non-crystalline Ga-Zn oxide of metal composition Ga:Zn = 1:1, O atom (neighbours Ga at 1.86 Å (which has 4 O), Zn at 1.93 Å (4 O), Ga at 1.96 Å (5 O); 3.63 Å from the defect) at an O vacancy holding one H (charge -1; as H on metal; the missing O was bonded to 2 Ga and 1 Zn; nearest metals Ga at 1.2 Å, Ga at 1.7 Å, Zn at 2.7 Å, Ga at 3.5 Å and Zn at 3.6 Å) / r²SCAN (remark: such values missed their lab check; a learned potential made the glass; metals trap two of the electrons) / ¹⁷O quadrupolar coupling constant C_Q: 5.86 MHz / EFG asymmetry parameter η: 0.33
β-gallia [C2/m], pair made of germanium incorporated on the gallium sublattice and magnesium incorporated on the gallium sublattice, charge +1, spin 1/2, on the Ga site with 4 O at a mean 1.84 Å and the Ga site with 6 O at a mean 2.00 Å, about C1 symmetry, nucleus: O with 3 Ga at 1.91 to 2.04 Å, 2.34 Å from the atom with the most spin / r2SCAN on HSE06 geometries / C_Q(¹⁷O): -1.88 MHz / Voronoi atomic spin population ρ: 0.368 electrons